{"compound": "orthorhombic nickel monosilicide", "space_group": "Pnma", "system": "random substitution of nickel by iridium, 24% of Ni sites, equivalent to 12.0 per 100 total lattice sites", "method": "PBEsol", "typical spacing from one iridium atom to the closest other iridium atom [Å]": 2.85, "typical separation of Ir from its nearest Ni neighbour [Å]": 2.71, "typical separation of Ir from its nearest Si neighbour [Å]": 2.35, "typical spacing from one nickel atom to the closest other nickel atom [Å]": 2.67, "typical separation of Ni from its nearest Si neighbour [Å]": 2.28, "typical spacing from one silicon atom to the closest other silicon atom [Å]": 2.63}